DFT results

Q: What does PBEsol on HSE06 geometries give for S on Ge's site next to Si on Ge's site in diamond-cubic Ge in Fd-3m (at the measured lattice, charge +1, spin 1/2, about Cs symmetry, nucleus: Ge with 4 Ge at 2.42 to 2.44 Å, 2.42 Å from the atom with the most spin) (remark: the isotropic part lacks core polarization)?
A: The a_iso(⁷³Ge) is 2.36 MHz and the ⁷³Ge dipolar hyperfine constant T (A∥ = a_iso + 2T) is -0.87 MHz.